Q: What does SevenNet-l3i5 (machine-learned potential) give for CoSn2 (I4/mcm) ((100) biaxial strain, ε = +0.8%)?
A: The total energy per atom referenced to zero strain is 0.883 meV/atom and the mean in-plane normal stress in the tension-positive convention is 0.929 GPa.

Q: What does MACE-MPA-0 (machine-learned potential) give for Mn2NiAl3 (P4/mmm) (remark: without LO-TO splitting)?
A: The highest optical phonon frequency at Γ is 298 cm⁻¹.

Q: What does r2SCAN-L give for trigonal LiNbO3 (+6.75% shear, axes [0001] and [11-20])?
A: The computed minimum direct energy gap is 3.639 eV.
In experiments on unstrained LiNbO3 (R3c), the smallest direct gap is 4.0 eV (single crystal, 298 K, direct transition).

Task: estimate the GGA-PBEsol result for YScTe (P4/nmm).
Answer: C33 126.7 GPa, C44 42.21 GPa, Poisson's ratio ν_H in the Hill approximation 0.288, longitudinal sound velocity v_l (polycrystalline) 4.560 km/s, transverse sound velocity v_t of the polycrystalline aggregate 2.487 km/s and Θ_D (elastic) 285.7 K

Task: estimate the HSE03 result for Zr2Nb3CrN6 (P3m1) (AFM, alternating (0001) planes).
Answer: DOS within ~0.4 eV of E_F 0.325 states/eV per atom and largest atomic spin magnetic moment 2.418 Bohr magnetons

Task: estimate the DFT-LDA result for Zr2CrIr2CuGa2 (P-4m2).
Answer: DOS within ~0.2 eV of E_F 0.541 states/eV per atom, spin polarization around the Fermi energy -44.38 % and largest atomic spin magnetic moment 1.557 Bohr magnetons

Task: estimate the GGA-PBEsol result for Co15AgSn4 (P4/mmm).
Answer: volumetric mass density 9.856 g/cm3, average nearest-neighbor distance 2.578 Å, a-axis lattice constant 3.674 Å, cell parameter along the c axis 18.31 Å and avg. NN distance at the Co site (12 neighbors) 2.595 Å

Q: What does SevenNet-0 (machine-learned potential) give for LiTiSn2O6 (I4/m)?
A: The lowest zone-centre optic mode frequency (negative when imaginary) is -239.6 cm⁻¹.

Task: estimate the SevenNet-0 (machine-learned potential) result for CuInGaTe4 (P222) (remark: doubtful: it relaxed to a cell whose proportions differ from the given one's by over 8%).
Answer: formation energy from the elements -0.3 eV/atom

Q: What does SevenNet-0 (machine-learned potential) give for BaTa4C6 (P4/mmm)?
A: The Voigt–Reuss–Hill shear modulus is 66.58 GPa, the polycrystalline Young's modulus (Hill) is 177.8 GPa, the C11 is 378.6 GPa, the C12 is 105.2 GPa, the C13 is 107.0 GPa and the C33 is 253.0 GPa.

Q: What does PET-OMat-S (machine-learned potential) give for PdCo3Au3In5 (P3m1) (remark: without LO-TO splitting)?
A: The highest optical phonon frequency at Γ is 230 cm⁻¹.

Q: What does PET-MAD-S 1.6 (machine-learned potential) give for InGa6As5Sb2 (Imm2)?
A: The lowest zone-centre optic mode frequency (negative when imaginary) is 36.92 cm⁻¹.

Q: What does LDA+U give for TmTlTe2 (R-3m) (remark: not the ground state)?
A: The DOS within ~0.2 eV of E_F is 1.104 states/eV per atom, the mean magnitude of the group velocity on the Fermi surface is 2.222 10⁵ m/s, the spin polarization around the Fermi energy is -52.83 % and the largest atomic spin magnetic moment is 1.227 Bohr magnetons.

Task: estimate the DFT-LDA result for CuO (Cmce) (+0.75% shear, axes [010] and [100]).
Answer: DOS within ~0.2 eV of E_F 0.830 states/eV per atom

Task: estimate the GGA-PBEsol result for Pt2NiZn (I4/mmm) (AFM, alternating (110) planes).
Answer: magnetization M 0.0 Bohr magnetons per atom

Q: What does mBEEF give for NaBaCdSb (F-43m)?
A: The computed energy band gap is 0.6 eV.

Task: estimate the HISS result for Ag3Cu5 (Cm).
Answer: DOS within ~0.2 eV of E_F 0.215 states/eV per atom

Q: What does MN12-SX give for gamma-brass Cu9In4 (external pressure of 10 GPa)?
A: The DOS within ~0.4 eV of E_F is 0.135 states/eV per atom.

Task: estimate the GGA-PBEsol result for AgFe2GaTe4 (P1) (remark: not the ground state).
Answer: magnetization M 0.8 Bohr magnetons per atom

Q: What does GGA-PBEsol give for Na2ZnSnCl6 (R3)?
A: The average volume per atom is 24 A^3/atom.

Q: What does SCAN give for SrRh2SiGe (I4mm)?
A: The DOS within ~0.2 eV of E_F is 0.274 states/eV per atom.

Q: What does r2SCAN+rVV10 give for Hf2MnFeIr2Al2 (P-4m2) (remark: doubtful)?
A: The incompressibility is 178 GPa.

Q: What does GGA-PBEsol give for Ta11Cr (Cmmm) (external pressure of 16 GPa)?
A: The DOS within ~0.4 eV of E_F is 1.170 states/eV per atom.

Task: estimate the HSE06 hybrid DFT result for Mn4FeRu3Ni4Ga4 (P-43m).
Answer: computed energy band gap 0.0 eV

Q: What does optB88-vdW give for GaAlNBi (Pmn2_1)?
A: The DOS within ~0.2 eV of E_F is 0.310 states/eV per atom.

Task: estimate the r2SCAN meta-GGA result for Rb2AgYF6 (Fm-3m) (with the lattice vectors of Rb2KYF6).
Answer: energy at which optical absorption first reaches 10 per micrometre 6.818 eV, optical reflectivity at a wavelength of 589 nm 3.767 %, refractive index at 589 nm 1.482, extinction coefficient k at 589 nm 0.000, refractive index at 193 nm 1.694 and extinction coefficient k at 193 nm 0.097

Q: What does GGA-PBEsol give for Sc5OsPd4 (P4/mmm)?
A: The DOS within ~0.2 eV of E_F is 0.520 states/eV per atom, the Voigt–Reuss–Hill shear modulus is 52.71 GPa, the polycrystalline Young's modulus (Hill) is 139.8 GPa, the C11 is 206.2 GPa, the C12 is 96.93 GPa and the C13 is 101.9 GPa.

Task: estimate the vdW-DF3-opt1 result for Co4CuSe8 (F-43m).
Answer: average volume per atom 18 A^3/atom

Q: What does DFT-LDA give for Ba2Si3O8 (P2_1)?
A: The electron effective mass m* is 0.45 m0.

Task: estimate the B3PW91 result for Bi2Si3O9 (P63/m) (+1.5% biaxial strain in the (10-10) plane).
Answer: computed minimum direct energy gap 5.429 eV

Q: What does r2SCAN meta-GGA give for Be8CoIrAl2 (P-4m2) (+1% uniaxial strain along [100]) (remark: doubtful)?
A: The electron effective mass m* is 0.37 m0.

Q: What does DFT-LDA give for PbGe2Br6 (C2/m)?
A: The median optical transition energy E_med is 4.783 eV.